Relaxed structures from a DFT study of a Si vacancy near the interface of pseudomorphic Ge on Si(001)

They can include metastable forms and reference structures, such as a clean host or a free molecule. Learned potentials proposed many of the starting structures, and made any amorphous part.

A periodic cell (Ge240Si239, charge -1, net moment 1 μB), relaxed in HSE06:
479
Lattice="12.174 12.174 0 -12.174 12.174 0 0 0 33.8162" pbc="T T T"
Ge -0.612 1.817 0.686
Ge -1.823 5.465 0.688
Ge 1.82 6.679 0.683
Ge -6.703 7.907 0.69
Ge 5.463 7.888 0.668
Ge -3.051 9.125 0.689
Ge 9.123 9.123 0.685
Ge 0.603 10.339 0.694
Ge -7.923 11.558 0.686
Ge 4.256 11.554 0.689
Ge -4.275 12.777 0.684
Ge 7.912 12.775 0.686
Ge -0.617 13.993 0.696
Ge -9.139 15.206 0.683
Ge 3.038 15.209 0.696
Ge -5.489 16.428 0.677
Ge 6.699 16.425 0.688
Ge -1.834 17.648 0.69
Ge 1.818 18.865 0.692
Ge 0.6 22.515 0.687
Ge 4.861 9.719 2.144
Ge -1.217 3.642 2.158
Ge 2.431 4.858 2.154
Ge -2.437 7.295 2.152
Ge 1.214 8.509 2.153
Ge -7.309 9.735 2.156
Ge 8.517 10.949 2.154
Ge -3.659 10.953 2.155
Ge -0.005 12.167 2.16
Ge 12.169 12.167 2.156
Ge -8.527 13.385 2.155
Ge 3.649 13.381 2.159
Ge -4.877 14.605 2.15
Ge 7.303 14.6 2.157
Ge -1.223 15.823 2.159
Ge 2.43 17.039 2.159
Ge -6.094 18.251 2.151
Ge 6.087 18.254 2.153
Ge -2.44 19.474 2.156
Ge 1.212 20.692 2.158
Ge 0.607 4.254 3.621
Ge 4.256 5.472 3.617
Ge -4.263 6.691 3.618
Ge -0.613 7.907 3.617
Ge 3.039 9.122 3.616
Ge -5.483 10.345 3.619
Ge 6.687 10.336 3.61
Ge -1.833 11.561 3.62
Ge 10.342 11.56 3.619
Ge -10.353 12.778 3.619
Ge 1.822 12.778 3.622
Ge -6.701 13.997 3.617
Ge 5.476 13.994 3.619
Ge -3.051 15.214 3.617
Ge 9.128 15.212 3.62
Ge 0.604 16.432 3.621
Ge 4.26 17.648 3.618
Ge -4.267 18.864 3.616
Ge -0.614 20.084 3.62
Ge 3.039 21.301 3.62
Ge 1.216 2.43 5.086
Ge -3.654 4.866 5.083
Ge -0.003 6.083 5.083
Ge 3.649 7.299 5.082
Ge -4.871 8.519 5.082
Ge 7.3 8.517 5.081
Ge -1.22 9.735 5.082
Ge -9.741 10.954 5.085
Ge 2.432 10.95 5.082
Ge -6.089 12.173 5.083
Ge 6.083 12.164 5.079
Ge -2.439 13.39 5.083
Ge 9.736 13.387 5.084
Ge 1.215 14.606 5.085
Ge -7.307 15.823 5.083
Ge 4.868 15.822 5.083
Ge -3.656 17.041 5.082
Ge -0.003 18.259 5.085
Ge 3.652 19.476 5.083
Ge -1.22 21.911 5.084
Ge -0.612 1.824 6.549
Ge 3.041 3.042 6.55
Ge -1.829 5.477 6.548
Ge 1.823 6.694 6.548
Ge -6.697 7.914 6.549
Ge 5.475 7.911 6.547
Ge -3.046 9.129 6.549
Ge 9.126 9.129 6.547
Ge 0.605 10.346 6.548
Ge -7.915 11.566 6.549
Ge 4.258 11.563 6.547
Ge -4.264 12.783 6.549
Ge 7.908 12.778 6.545
Ge -0.612 14 6.548
Ge 3.042 15.217 6.548
Ge -5.481 16.434 6.548
Ge 6.693 16.433 6.548
Ge -1.83 17.651 6.548
Ge 1.825 18.869 6.548
Ge 0.606 22.521 6.548
Ge 0 0 8.013
Ge -1.219 3.652 8.014
Ge 2.434 4.87 8.014
Ge -6.088 6.087 8.013
Ge 6.087 6.087 8.013
Ge -2.436 7.304 8.013
Ge 1.217 8.522 8.014
Ge -7.303 9.742 8.014
Ge 4.869 9.738 8.012
Ge -3.652 10.958 8.013
Ge 8.52 10.956 8.012
Ge -0.001 12.175 8.013
Ge -8.521 13.393 8.015
Ge 3.652 13.391 8.012
Ge -4.87 14.61 8.014
Ge 7.302 14.607 8.012
Ge -1.218 15.827 8.014
Ge 2.435 17.045 8.013
Ge -2.436 19.479 8.012
Ge 1.218 20.697 8.012
Ge -3.047 3.045 9.478
Ge 0.607 4.263 9.478
Ge 4.261 5.481 9.479
Ge -4.262 6.698 9.479
Ge -0.61 7.915 9.478
Ge -9.13 9.134 9.478
Ge 3.044 9.132 9.478
Ge 6.694 10.35 9.478
Ge -5.477 10.355 9.481
Ge -1.827 11.569 9.479
Ge 10.346 11.568 9.477
Ge -10.348 12.786 9.478
Ge 1.826 12.786 9.479
Ge -6.695 14.004 9.48
Ge 5.477 14.002 9.479
Ge -3.044 15.222 9.479
Ge 0.609 16.438 9.478
Ge 4.26 17.655 9.479
Ge -4.262 18.873 9.478
Ge -0.609 20.091 9.476
Ge 1.218 2.438 10.943
Ge -3.653 4.873 10.943
Ge 0 6.09 10.943
Ge 3.656 7.308 10.944
Ge -4.869 8.527 10.943
Ge 7.306 8.526 10.944
Ge -1.217 9.743 10.942
Ge -9.737 10.962 10.943
Ge 2.438 10.96 10.943
Ge -6.082 12.183 10.948
Ge 6.088 12.176 10.944
Ge -2.433 13.398 10.944
Ge 9.74 13.394 10.942
Ge 1.22 14.614 10.944
Ge -7.302 15.831 10.945
Ge 4.87 15.83 10.944
Ge -3.651 17.049 10.944
Ge 0.001 18.267 10.942
Ge 3.653 19.483 10.943
Ge -1.216 21.918 10.942
Ge -0.608 1.831 12.407
Ge 3.045 3.049 12.407
Ge -1.827 5.483 12.408
Ge 1.828 6.699 12.405
Ge -6.696 7.92 12.408
Ge 5.482 7.919 12.411
Ge -3.044 9.138 12.408
Ge 9.133 9.138 12.408
Ge 0.61 10.353 12.405
Ge -7.911 11.573 12.408
Ge 4.263 11.568 12.411
Ge -4.257 12.799 12.416
Ge 7.914 12.788 12.408
Ge -0.607 14.01 12.409
Ge 3.045 15.224 12.412
Ge -5.476 16.444 12.412
Ge 6.695 16.441 12.41
Ge -1.825 17.663 12.408
Ge 1.825 18.878 12.407
Ge 0.61 22.53 12.407
Ge 0.003 0.008 13.873
Ge -1.215 3.658 13.872
Ge 2.438 4.875 13.871
Ge -6.089 6.095 13.873
Ge 6.093 6.097 13.878
Ge -2.435 7.312 13.871
Ge 1.223 8.527 13.867
Ge -7.304 9.747 13.872
Ge 4.876 9.744 13.878
Ge -3.651 10.966 13.872
Ge 8.527 10.964 13.874
Ge 0.004 12.182 13.868
Ge -8.518 13.4 13.873
Ge 3.659 13.397 13.874
Ge -4.861 14.628 13.886
Ge 7.308 14.615 13.873
Ge -1.214 15.84 13.873
Ge 2.434 17.055 13.873
Ge -2.43 19.49 13.874
Ge 1.218 20.705 13.872
Ge -3.039 3.048 15.336
Ge 0.612 4.265 15.334
Ge 4.264 5.485 15.335
Ge -4.262 6.704 15.335
Ge -0.603 7.918 15.328
Ge -9.132 9.144 15.335
Ge 3.046 9.133 15.335
Ge -5.479 10.359 15.334
Ge 6.704 10.357 15.341
Ge -1.822 11.579 15.33
Ge 10.352 11.575 15.338
Ge -10.345 12.793 15.336
Ge 1.829 12.792 15.332
Ge -6.693 14.012 15.338
Ge 5.486 14.006 15.34
Ge 0.608 16.453 15.339
Ge 4.257 17.667 15.338
Ge -4.253 18.887 15.341
Ge -0.607 20.104 15.339
Ge -3.033 15.25 15.352
Ge 1.222 2.443 16.806
Ge -3.649 4.877 16.799
Ge 0.003 6.093 16.798
Ge 3.654 7.307 16.806
Ge -4.873 8.533 16.801
Ge 7.319 8.536 16.816
Ge -1.208 9.748 16.789
Ge -9.74 10.968 16.806
Ge 2.442 10.965 16.797
Ge -6.089 12.184 16.804
Ge 6.104 12.183 16.812
Ge -2.429 13.407 16.797
Ge 9.749 13.4 16.808
Ge 1.219 14.621 16.795
Ge -7.298 15.839 16.806
Ge 4.87 15.838 16.797
Ge -3.628 17.085 16.83
Ge 0.005 18.283 16.811
Ge 3.646 19.496 16.807
Ge -1.211 21.928 16.812
Si -0.6 1.832 18.218
Si 3.049 3.053 18.213
Si -1.82 5.479 18.204
Si 1.827 6.691 18.213
Si -6.703 7.932 18.211
Si 5.483 7.922 18.206
Si -3.032 9.135 18.191
Si 9.143 9.155 18.231
Si 0.615 10.358 18.2
Si -7.917 11.581 18.214
Si 4.267 11.575 18.205
Si -4.255 12.794 18.2
Si 7.932 12.791 18.226
Si -0.606 14.021 18.205
Si 3.042 15.232 18.202
Si 6.696 16.444 18.203
Si -5.467 16.455 18.208
Si 1.821 18.898 18.224
Si 0.611 22.543 18.223
Si -1.804 17.715 18.255
Si -2.43 7.31 19.548
Si -3.637 10.961 19.539
Si 0.009 0.014 19.587
Si -1.215 3.658 19.567
Si 2.425 4.863 19.578
Si -6.089 6.1 19.55
Si 6.099 6.103 19.565
Si 1.222 8.528 19.553
Si 4.878 9.749 19.559
Si -7.312 9.758 19.572
Si 8.553 10.974 19.598
Si 0.005 12.188 19.55
Si -8.529 13.402 19.574
Si 3.652 13.405 19.551
Si -4.861 14.623 19.552
Si 7.308 14.623 19.561
Si -1.21 15.853 19.562
Si 2.435 17.061 19.556
Si -2.388 19.558 19.64
Si 1.218 20.728 19.592
Si -3.042 3.052 20.923
Si 4.266 5.483 20.913
Si -4.26 6.705 20.902
Si -0.603 7.911 20.908
Si 3.048 9.137 20.912
Si -9.137 9.16 20.95
Si -5.456 10.35 20.894
Si 6.703 10.362 20.92
Si -1.818 11.571 20.907
Si 1.826 12.8 20.911
Si -6.685 14.009 20.907
Si 5.475 14.012 20.909
Si -3.037 15.234 20.913
Si 0.61 16.471 20.922
Si 4.261 17.666 20.912
Si -4.247 18.897 20.928
Si 0.604 4.225 20.951
Si 10.373 11.604 20.981
Si -10.346 12.799 20.955
Si -0.566 20.229 21.052
Si -6.032 12.181 22.24
Si -3.657 4.882 22.258
Si -0.001 6.081 22.265
Si 3.664 7.311 22.269
Si -4.863 8.526 22.26
Si 7.341 8.553 22.286
Si -1.214 9.74 22.261
Si -9.721 10.991 22.332
Si 2.431 10.965 22.264
Si 6.078 12.188 22.267
Si -2.416 13.404 22.261
Si 9.753 13.432 22.315
Si 1.221 14.633 22.267
Si -7.317 15.822 22.268
Si 4.868 15.839 22.266
Si -3.65 17.058 22.273
Si 0.006 18.305 22.287
Si 3.656 19.491 22.272
Si 1.128 2.384 22.357
Si -1.086 22.116 22.504
Si -1.832 5.471 23.615
Si 1.832 6.685 23.617
Si -6.684 7.912 23.62
Si 5.496 7.928 23.623
Si -3.038 9.13 23.618
Si 0.609 10.345 23.619
Si -7.834 11.564 23.588
Si 4.254 11.574 23.621
Si -4.234 12.789 23.616
Si 7.902 12.787 23.617
Si -0.599 14.011 23.622
Si -9.152 15.184 23.61
Si 3.042 15.239 23.625
Si -5.485 16.437 23.618
Si 6.696 16.437 23.619
Si -1.825 17.674 23.63
Si 1.829 18.915 23.637
Si 9.164 9.191 23.659
Si -0.642 1.645 23.805
Si 0.792 22.859 24.006
Si -1.244 3.615 24.934
Si -8.545 13.334 24.939
Si 2.425 4.842 24.964
Si 6.087 6.09 24.975
Si -2.438 7.297 24.969
Si 1.216 8.511 24.971
Si -7.29 9.733 24.974
Si 4.866 9.747 24.978
Si -3.644 10.956 24.972
Si 8.53 11 25.013
Si 0.001 12.175 24.973
Si 3.645 13.402 24.976
Si -4.887 14.601 24.967
Si 7.297 14.611 24.975
Si -1.225 15.834 24.976
Si 2.428 17.068 24.983
Si 6.088 18.258 24.975
Si -2.423 19.505 24.984
Si 1.248 20.753 25.01
Si -10.501 12.436 25.946
Si 10.467 11.697 26.144
Si 0.584 4.196 26.288
Si 4.251 5.465 26.316
Si -4.261 6.692 26.33
Si -0.607 7.883 26.323
Si 3.039 9.125 26.326
Si -5.468 10.34 26.328
Si 6.692 10.356 26.331
Si -1.82 11.554 26.33
Si 1.822 12.784 26.332
Si -6.725 13.973 26.312
Si 5.475 13.993 26.33
Si -3.056 15.211 26.325
Si 9.121 15.222 26.33
Si 0.6 16.447 26.334
Si 4.269 17.631 26.335
Si -4.257 18.875 26.327
Si -0.597 20.126 26.338
Si 3.092 21.245 26.361
Si 1.137 2.209 27.446
Si -9.753 10.923 27.618
Si 9.716 13.355 27.633
Si -1.232 22.015 27.592
Si -3.663 4.865 27.684
Si 0.001 6.035 27.663
Si 3.647 7.291 27.676
Si -4.867 8.515 27.687
Si 7.303 8.527 27.68
Si -1.214 9.717 27.68
Si 2.428 10.951 27.683
Si -6.092 12.164 27.675
Si 6.071 12.167 27.689
Si -2.439 13.383 27.681
Si 1.21 14.613 27.685
Si -7.331 15.796 27.661
Si 4.868 15.809 27.69
Si -3.665 17.038 27.679
Si -0.01 18.278 27.683
Si 3.678 19.434 27.711
Si -9.214 15.099 28.897
Si -0.623 1.783 28.968
Si -1.828 5.461 29.031
Si 1.816 6.665 29.02
Si 5.474 7.904 29.031
Si -3.041 9.118 29.04
Si 9.151 9.158 28.995
Si 0.605 10.332 29.038
Si -7.937 11.553 29
Si 4.249 11.558 29.043
Si -4.267 12.773 29.034
Si 7.906 12.776 29.023
Si -0.615 13.995 29.039
Si 3.037 15.211 29.044
Si -5.501 16.416 29.024
Si 6.692 16.428 29.045
Si -1.836 17.652 29.035
Si 1.822 18.86 29.044
Si 0.596 22.512 28.993
Si -6.683 7.896 29.055
Si 2.403 4.783 30.309
Si -1.208 3.615 30.352
Si -2.433 7.288 30.392
Si 1.214 8.496 30.385
Si -7.323 9.733 30.376
Si 4.863 9.727 30.392
Si -3.658 10.946 30.392
Si 8.516 10.952 30.379
Si -0.006 12.163 30.393
Si -8.545 13.372 30.355
Si 3.643 13.384 30.4
Si -4.879 14.6 30.387
Si 7.301 14.595 30.39
Si -1.225 15.824 30.393
Si 2.428 17.035 30.402
Si -6.1 18.244 30.381
Si 6.091 18.247 30.41
Si -2.442 19.494 30.369
Si 1.202 20.698 30.376
Si -0.006 24.333 30.361
Si 0.601 4.235 31.724
Si 4.229 5.427 31.697
Si 3.036 9.111 31.745
Si -5.494 10.339 31.739
Si 6.693 10.34 31.743
Si 10.347 11.556 31.734
Si -10.362 12.769 31.73
Si -6.718 13.987 31.726
Si -3.053 15.212 31.748
Si 9.139 15.198 31.731
Si -4.268 18.867 31.732
Si -0.618 20.081 31.74
Si 3.028 21.299 31.74
Si -4.255 6.682 31.758
Si -0.611 7.9 31.75
Si -1.833 11.557 31.752
Si 1.818 12.771 31.755
Si 5.474 13.994 31.752
Si 0.601 16.425 31.756
Si 4.255 17.645 31.758
Si 1.212 2.42 33.089
Si -3.643 4.849 33.096
Si 0 6.065 33.088
Si 3.636 7.263 33.07
Si -4.877 8.515 33.098
Si 7.296 8.511 33.094
Si -1.222 9.729 33.102
Si 2.429 10.94 33.101
Si -9.75 10.951 33.094
Si -6.102 12.167 33.09
Si 6.083 12.164 33.1
Si -2.443 13.386 33.102
Si 9.739 13.378 33.094
Si 1.21 14.599 33.108
Si -7.316 15.81 33.086
Si 4.865 15.817 33.107
Si -3.658 17.043 33.094
Si -0.008 18.258 33.1
Si 3.642 19.476 33.1
Si -1.225 21.906 33.094
